We ran r²SCAN on AcCuPu2N4 (space group No. 63) and found that its nearest-neighbour Cu–N distance is 1.99 angstrom, its nearest-neighbour Pu–N distance is 2.26 angstrom and its nearest-neighbour Ac–N distance is 2.61 angstrom.